{"compound": "V₇Mo₂", "space_group": "C2/m", "method": "GGA-PBEsol", "Debye temperature from elastic constants [K]": 345.5}
{"compound": "HgZnCdSSe₂", "space_group": "P1", "method": "PET-OMat-S+D3(BJ) (machine-learned potential)", "Debye temperature from elastic constants [K]": 194.8}
{"compound": "CaIrRu", "space_group": "Imma", "method": "GGA-PBEsol", "Debye temperature from elastic constants [K]": 275.2}
{"compound": "ScInLa₂Se₆", "space_group": "Pm", "method": "MACE-MPA-0 (machine-learned potential)", "Debye temperature from elastic constants [K]": 186.0}
{"compound": "LaAu₂ZnGa", "space_group": "F222", "method": "r²SCAN", "Debye temperature from elastic constants [K]": 146.8}
{"compound": "Nb₃GaN", "space_group": "Cmcm", "method": "r²SCAN", "Debye temperature from elastic constants [K]": 473.9}
{"compound": "ScPtIn2", "space_group": "Cmcm", "method": "GGA-PBEsol", "Debye temperature from elastic constants [K]": 223.6}
{"compound": "Y₅CS₅", "space_group": "C2/m", "method": "GGA-PBEsol", "Debye temperature from elastic constants [K]": 426.3}
{"compound": "In₃Se₂S₂", "space_group": "C2/m", "method": "GGA-PBEsol", "Debye temperature from elastic constants [K]": 256.6}
{"compound": "Nb2Co3Ag", "space_group": "Ama2", "method": "GGA-PBEsol", "Debye temperature from elastic constants [K]": 370.1}
{"compound": "Ga6N3PAs2", "space_group": "P31m", "method": "PET-OMAD-S (machine-learned potential)", "Debye temperature from elastic constants [K]": 367.8}
{"compound": "CsMgBi", "space_group": "P4/nmm", "method": "r²SCAN", "Debye temperature from elastic constants [K]": 140.9}
{"compound": "Zr2ScRhCu2Al3", "space_group": "Amm2", "method": "MACE-MPA-0 (machine-learned potential)", "Debye temperature from elastic constants [K]": 368.1}
{"compound": "BaMnAlIn₂", "space_group": "P4/mmm", "method": "HSE", "Debye temperature from elastic constants [K]": 295.0}
{"compound": "La₃Mo₂WN₆", "space_group": "C2/m", "method": "HSE", "Debye temperature from elastic constants [K]": 518.2}
{"compound": "Ru₂TaVO₈", "space_group": "Imm2", "method": "MACE-MPA-0 (machine-learned potential)", "Debye temperature from elastic constants [K]": 499.8}
{"compound": "MgHf₅Ni₆", "space_group": "Immm", "method": "MACE-MPA-0 (machine-learned potential)", "Debye temperature from elastic constants [K]": 253.2}
{"compound": "Ti₃Cu₂Al₄", "space_group": "C2/m", "method": "GGA-PBEsol", "Debye temperature from elastic constants [K]": 576.4}
{"compound": "Li₄Sr₄BiSb₃", "space_group": "I4mm", "method": "HSE", "Debye temperature from elastic constants [K]": 249.6}
{"compound": "HfSnS₄", "space_group": "Imma", "method": "PET-MAD-S 1.6+D3(BJ) (machine-learned potential)", "Debye temperature from elastic constants [K]": 275.2}
{"compound": "TiSi", "space_group": "C2/c", "method": "HSE", "Debye temperature from elastic constants [K]": 657.0}
{"compound": "NbW₄Mo", "space_group": "C2/m", "method": "GGA-PBEsol", "Debye temperature from elastic constants [K]": 393.3}
{"compound": "V₂NiCu", "space_group": "P4/mmm", "method": "GGA-PBEsol", "Debye temperature from elastic constants [K]": 447.7}
{"compound": "Sr₄Ag₄Te₃SBr₄", "space_group": "I4mm", "method": "PET-OMAD-S (machine-learned potential)", "Debye temperature from elastic constants [K]": 151.5}